Computed values

low-density a-InGaZnO4 (ρ = 5.53 g/cm³), O atom (neighbours In at 2.03 Å (which has 4 O), In at 2.07 Å (5 O), In at 2.18 Å (6 O); 3.32 Å from the defect) at an O vacancy (charge +1; the missing O was bonded to 2 In and 2 Zn; nearest metals In at 1.9 Å, In at 2.2 Å, Zn at 2.4 Å, Zn at 3.1 Å and Zn at 3.6 Å)
functional: LAK on r²SCAN geometries
remark: a learned potential made the glass; this form is never the stable one in HSE06
net s spin on the atom (in its PAW sphere): 0.002 electrons
net p spin on the atom (in its PAW sphere): 0.047 electrons

amorphous In-Ga-O with In:Ga = 1:1, H atom (neighbours Ga at 1.92 Å (which has 4 O); nearest O at 2.11 and 2.18 Å) with the most spin in its sphere at interstitial H (charge 0; as H on metal; nearest metals Ga at 1.9 Å, Ga at 2.5 Å, In at 2.7 Å, Ga at 2.7 Å and In at 2.7 Å)
functional: HSE06 on r²SCAN geometries
remark: a learned potential made the glass; this form is never the stable one in HSE06
net s spin on the atom (in its PAW sphere): 0.300 electrons

amorphous In-Zn-O with In:Zn = 1:5, Zn atom (neighbours O at 1.92, 1.93, 1.99 and 2.00 Å; H at 2.12 Å; nearest metal Zn at 2.69 Å; 2.12 Å from the defect) at interstitial H (charge 0; as H on metal; nearest metals Zn at 1.7 Å, Zn at 1.8 Å, Zn at 2.1 Å, Zn at 3.0 Å and Zn at 3.1 Å)
functional: HSE06 on r²SCAN geometries
remark: a learned potential made the glass; the structure isn't a minimum in HSE06; this form is never the stable one in HSE06
net s spin on the atom (in its PAW sphere): -0.007 electrons
net p spin on the atom (in its PAW sphere): -0.007 electrons
net d spin on the atom (in its PAW sphere): 0.027 electrons

amorphous Ga-Zn-O with Ga:Zn = 5:1, Ga atom (neighbours O at 1.83, 1.84, 1.86 and 1.88 Å; nearest metal Zn at 2.93 Å; 4.13 Å from the defect) at an O vacancy (charge +1; the missing O was bonded to 2 Ga and 1 Zn; nearest metals Ga at 1.6 Å, Zn at 2.0 Å, Ga at 2.5 Å, Ga at 2.8 Å and Ga at 3.2 Å)
functional: r²SCAN
remark: a learned potential made the glass; this form is never the stable one in HSE06
net s spin on the atom (in its PAW sphere): 0.003 electrons
net p spin on the atom (in its PAW sphere): 0.003 electrons
net d spin on the atom (in its PAW sphere): 0.001 electrons

amorphous In-Ga-Zn-O (In:Ga:Zn = 4:2:3), O atom (neighbours Zn at 2.00 Å (which has 4 O), Zn at 2.01 Å (4 O), Zn at 2.05 Å (4 O), In at 2.06 Å (4 O); 2.7 Å from the defect) at an O vacancy (charge +1; the missing O was bonded to 3 In; nearest metals In at 2.1 Å, In at 2.1 Å, In at 2.5 Å, Zn at 2.9 Å and In at 3.3 Å)
functional: r²SCAN
remark: a learned potential made the glass; it may ionize in a larger cell; this form is never the stable one in HSE06
net s spin on the atom (in its PAW sphere): 0.010 electrons
net p spin on the atom (in its PAW sphere): 0.071 electrons

amorphous In-Ga-Zn-O (In:Ga:Zn = 1:3:6), O atom (neighbours Zn at 1.89 Å (which has 2 O), Zn at 1.97 Å (4 O), Zn at 1.99 Å (4 O), Zn at 2.03 Å (4 O); 3.07 Å from the defect) at an O vacancy holding one H (charge 0; as H on metal; the missing O was bonded to 1 Ga and 3 Zn; nearest metals Zn at 1.8 Å, Ga at 1.9 Å, Zn at 2.2 Å, Zn at 2.7 Å and Zn at 3.5 Å)
functional: LAK on r²SCAN geometries
remark: a learned potential made the glass; it may ionize in a larger cell; this form is never the stable one in HSE06
net s spin on the atom (in its PAW sphere): 0.006 electrons
net p spin on the atom (in its PAW sphere): 0.053 electrons

amorphous In-Ga-Zn-O (In:Ga:Zn = 3:1:2), O atom (neighbours Ga at 1.88 Å (which has 4 O), Ga at 1.89 Å (4 O), Ga at 1.90 Å (3 O); 3.1 Å from the defect) at an O vacancy (charge +1; the missing O was bonded to 2 In, 1 Ga and 1 Zn; nearest metals Ga at 1.8 Å, In at 2.2 Å, In at 2.6 Å, Zn at 2.7 Å and Ga at 3.7 Å)
functional: r²SCAN
remark: a learned potential made the glass; it may ionize in a larger cell; this form is never the stable one in HSE06
net s spin on the atom (in its PAW sphere): 0.007 electrons
net p spin on the atom (in its PAW sphere): 0.046 electrons

amorphous In-Ga-Zn-O (In:Ga:Zn = 4:1:1), In atom (neighbours O at 2.06, 2.08, 2.12, 2.27 and 2.50 Å; nearest metal In at 3.19 Å; 2.26 Å from the defect) at an O vacancy (charge +1; the missing O was bonded to 3 In and 1 Zn; nearest metals In at 2.0 Å, In at 2.3 Å, Zn at 2.4 Å, In at 2.4 Å and Zn at 3.2 Å)
functional: r²SCAN
remark: a learned potential made the glass; it may ionize in a larger cell; this form is never the stable one in HSE06
net s spin on the atom (in its PAW sphere): 0.013 electrons
net p spin on the atom (in its PAW sphere): 0.005 electrons
net d spin on the atom (in its PAW sphere): 0.004 electrons

amorphous Ga-Zn oxide (Ga:Zn = 1:1), H atom (neighbours Zn at 1.72 Å (which has 5 O), Zn at 1.81 Å (4 O); nearest O at 2.49 and 2.53 Å) with the most spin in its sphere at interstitial H (charge 0; as H on metal; nearest metals Zn at 1.7 Å, Zn at 1.8 Å, Ga at 3.2 Å, Ga at 3.3 Å and Ga at 3.3 Å)
functional: r²SCAN
remark: a learned potential made the glass; the structure isn't a minimum in HSE06; this form is never the stable one in HSE06
net s spin on the atom (in its PAW sphere): 0.186 electrons

amorphous In-Ga-Zn oxide (In:Ga:Zn = 2:1:2), O atom (neighbours Ga at 1.87 Å (which has 4 O), Zn at 2.10 Å (4 O), In at 2.26 Å (5 O), In at 2.30 Å (4 O); 2.08 Å from the defect) at an O vacancy (charge +1; the missing O was bonded to 2 In and 1 Ga; nearest metals In at 1.7 Å, In at 2.1 Å, Ga at 2.1 Å, Ga at 3.2 Å and Zn at 3.4 Å)
functional: HSE06 on r²SCAN geometries
remark: a learned potential made the glass; it may ionize in a larger cell; this form is never the stable one in HSE06
net s spin on the atom (in its PAW sphere): 0.008 electrons
net p spin on the atom (in its PAW sphere): 0.054 electrons

amorphous Ga-Zn-O with Ga:Zn = 2:1, O atom (neighbours Ga at 1.89 Å (which has 4 O), Ga at 1.91 Å (4 O), Ga at 1.96 Å (4 O); 1.65 Å from the defect) at an O vacancy (charge +1; the missing O was bonded to 3 Ga; nearest metals Ga at 1.6 Å, Ga at 1.8 Å, Ga at 1.9 Å, Ga at 3.3 Å and Zn at 3.5 Å)
functional: LAK on r²SCAN geometries
remark: a learned potential made the glass; it may ionize in a larger cell; this form is never the stable one in HSE06
net s spin on the atom (in its PAW sphere): 0.015 electrons
net p spin on the atom (in its PAW sphere): 0.048 electrons

amorphous In-Ga-Zn-O (In:Ga:Zn = 1:2:1), O atom (neighbours Ga at 1.92 Å (which has 5 O), Zn at 1.94 Å (5 O), In at 2.28 Å (5 O), In at 2.29 Å (5 O); 2.97 Å from the defect) at an O vacancy (charge +1; the missing O was bonded to 3 In; nearest metals In at 2.0 Å, In at 2.2 Å, In at 2.8 Å, Ga at 3.3 Å and Ga at 3.9 Å)
functional: r²SCAN
remark: a learned potential made the glass; this form is never the stable one in HSE06
net s spin on the atom (in its PAW sphere): 0.010 electrons
net p spin on the atom (in its PAW sphere): 0.075 electrons

amorphous In-Ga-Zn-O (In:Ga:Zn = 1:3:2), Zn atom (neighbours O at 1.99, 1.99, 1.99 and 2.01 Å; nearest metal Zn at 2.86 Å; 3.8 Å from the defect) at an O vacancy (charge +1; the missing O was bonded to 2 Ga and 1 Zn; nearest metals Ga at 1.6 Å, Ga at 1.9 Å, Zn at 2.1 Å, Zn at 3.8 Å and Ga at 3.8 Å)
functional: r²SCAN
remark: a learned potential made the glass; this form is never the stable one in HSE06
net s spin on the atom (in its PAW sphere): 0.004 electrons
net p spin on the atom (in its PAW sphere): 0.005 electrons
net d spin on the atom (in its PAW sphere): 0.003 electrons

amorphous In-Ga-Zn-O (In:Ga:Zn = 1:1:2), In atom (neighbours O at 2.04, 2.06, 2.09, 2.21 and 2.42 Å; nearest metal Zn at 3.10 Å; 2.66 Å from the defect) at interstitial H (charge 0; as H on metal; nearest metals Zn at 1.7 Å, Zn at 2.3 Å, In at 2.7 Å, Ga at 2.7 Å and Zn at 3.0 Å)
functional: r²SCAN
remark: a learned potential made the glass; this form is never the stable one in HSE06
net s spin on the atom (in its PAW sphere): -0.003 electrons
net p spin on the atom (in its PAW sphere): -0.003 electrons
net d spin on the atom (in its PAW sphere): 0.001 electrons

amorphous In-Ga-O with In:Ga = 1:5, H atom (neighbours Ga at 1.66 Å (which has 4 O), Ga at 1.77 Å (4 O); nearest O at 2.62 and 2.66 Å) at an O vacancy holding one H (charge 0; as H on metal; the missing O was bonded to 3 Ga; nearest metals Ga at 1.8 Å, Ga at 1.8 Å, Ga at 2.4 Å, Ga at 3.4 Å and Ga at 3.5 Å)
functional: r²SCAN
remark: a learned potential made the glass; this form is never the stable one in HSE06
net s spin on the atom (in its PAW sphere): 0.002 electrons

glassy Ga2O3, Ga atom (neighbours O at 1.86, 1.86, 1.88 and 1.92 Å; nearest metal Ga at 2.81 Å; 2.28 Å from the defect) at an O vacancy (charge +1; the missing O was bonded to 3 Ga; nearest metals Ga at 1.9 Å, Ga at 2.3 Å, Ga at 2.9 Å, Ga at 3.2 Å and Ga at 3.5 Å)
functional: LAK on r²SCAN geometries
remark: a learned potential made the glass; this form is never the stable one in HSE06
net s spin on the atom (in its PAW sphere): 0.000 electrons
net p spin on the atom (in its PAW sphere): 0.000 electrons
net d spin on the atom (in its PAW sphere): 0.003 electrons

amorphous In-Ga-Zn-O (In:Ga:Zn = 1:4:1), H atom (neighbours Ga at 1.62 Å (which has 3 O), Ga at 1.81 Å (4 O); nearest O at 2.55 and 2.64 Å; H at 2.25 Å) at an O vacancy holding two H (charge +1; as two H on metals; the missing O was bonded to 3 Ga and 1 Zn; nearest metals Ga at 1.8 Å, Ga at 2.0 Å, Ga at 2.4 Å, Zn at 2.5 Å and Ga at 3.5 Å)
functional: LAK on r²SCAN geometries
remark: a learned potential made the glass; the structure isn't a minimum in HSE06; this form is never the stable one in HSE06
net s spin on the atom (in its PAW sphere): 0.007 electrons

amorphous In-Ga-Zn-O (In:Ga:Zn = 5:1:6), O atom (neighbours Ga at 1.88 Å (which has 5 O), Zn at 2.00 Å (4 O), In at 2.12 Å (6 O); 2.57 Å from the defect) at an O vacancy holding two H (charge +1; as two H on metals; the missing O was bonded to 4 Zn; nearest metals Zn at 1.8 Å, Zn at 1.9 Å, Zn at 1.9 Å, Zn at 2.1 Å and Ga at 3.5 Å)
functional: r²SCAN
remark: a learned potential made the glass; the structure isn't a minimum in HSE06; this form is never the stable one in HSE06
net s spin on the atom (in its PAW sphere): 0.002 electrons
net p spin on the atom (in its PAW sphere): 0.061 electrons

amorphous In-Zn-O with In:Zn = 1:2, In atom (neighbours O at 2.17, 2.19, 2.20, 2.21, 2.23 and 2.32 Å; nearest metal Zn at 3.09 Å; 6.02 Å from the defect) at an O vacancy (charge +1; the missing O was bonded to 1 In and 3 Zn; nearest metals In at 2.2 Å, Zn at 2.4 Å, Zn at 2.5 Å, Zn at 2.6 Å and Zn at 3.3 Å)
functional: r²SCAN
remark: a learned potential made the glass; the structure isn't a minimum in HSE06; it may ionize in a larger cell; this form is never the stable one in HSE06
net s spin on the atom (in its PAW sphere): 0.001 electrons
net p spin on the atom (in its PAW sphere): 0.001 electrons
net d spin on the atom (in its PAW sphere): 0.000 electrons

amorphous In-Ga-Zn-O (In:Ga:Zn = 5:1:3), In atom (neighbours O at 2.11, 2.18, 2.19, 2.19, 2.28 and 2.52 Å; nearest metal Zn at 3.03 Å; 4.16 Å from the defect) at interstitial H (charge 0; as H on metal; nearest metals Zn at 1.7 Å, In at 2.2 Å, Zn at 2.6 Å, Ga at 3.0 Å and Ga at 3.2 Å)
functional: HSE06 on r²SCAN geometries
remark: a learned potential made the glass; the structure isn't a minimum in HSE06; this form is never the stable one in HSE06
net s spin on the atom (in its PAW sphere): -0.001 electrons
net p spin on the atom (in its PAW sphere): 0.001 electrons
net d spin on the atom (in its PAW sphere): 0.000 electrons

amorphous In-Ga-Zn-O (In:Ga:Zn = 2:1:1), In atom (neighbours O at 2.07, 2.12, 2.12, 2.16 and 2.20 Å; nearest metal Zn at 3.04 Å; 4.13 Å from the defect) at interstitial H (charge 0; as H on metal; nearest metals Zn at 1.7 Å, In at 2.1 Å, Zn at 2.6 Å, In at 2.8 Å and In at 3.0 Å)
functional: HSE06 on r²SCAN geometries
remark: a learned potential made the glass; the structure isn't a minimum in HSE06; this form is never the stable one in HSE06
net s spin on the atom (in its PAW sphere): -0.002 electrons
net p spin on the atom (in its PAW sphere): -0.001 electrons
net d spin on the atom (in its PAW sphere): 0.001 electrons

amorphous In-Ga-Zn-O (In:Ga:Zn = 1:1:4), O atom (neighbours Zn at 1.97 Å (which has 5 O), Zn at 1.97 Å (4 O), Zn at 2.00 Å (4 O); H at 2.26 Å; 2.26 Å from the defect) with the most spin in its sphere at interstitial H (charge 0; as H on metal; nearest metals Zn at 1.8 Å, Zn at 1.9 Å, Zn at 2.9 Å, Zn at 2.9 Å and Ga at 3.2 Å)
functional: r²SCAN
remark: a learned potential made the glass; this form is never the stable one in HSE06
net s spin on the atom (in its PAW sphere): 0.008 electrons
net p spin on the atom (in its PAW sphere): 0.240 electrons

amorphous Ga-Zn-O with Ga:Zn = 1:5, O atom (neighbours Zn at 1.85 Å (which has 3 O), Zn at 1.89 Å (4 O), Zn at 1.89 Å (4 O); 3.14 Å from the defect) at interstitial H (charge 0; as H on metal; nearest metals Zn at 1.7 Å, Zn at 1.8 Å, Zn at 3.1 Å, Zn at 3.3 Å and Ga at 3.3 Å)
functional: HSE06 on r²SCAN geometries
remark: a learned potential made the glass; the structure isn't a minimum in HSE06; this form is never the stable one in HSE06
net s spin on the atom (in its PAW sphere): 0.002 electrons
net p spin on the atom (in its PAW sphere): 0.071 electrons

amorphous In-Zn-O with In:Zn = 2:1, H atom (neighbours In at 1.81 Å (which has 4 O), In at 2.02 Å (3 O); nearest O at 2.45 and 2.69 Å) at an O vacancy holding one H (charge 0; as H on metal; the missing O was bonded to 3 In; nearest metals In at 1.7 Å, Zn at 2.4 Å, In at 2.5 Å, Zn at 2.5 Å and Zn at 3.2 Å)
functional: r²SCAN
remark: a learned potential made the glass; the structure isn't a minimum in HSE06; it may ionize in a larger cell; this form is never the stable one in HSE06
net s spin on the atom (in its PAW sphere): 0.048 electrons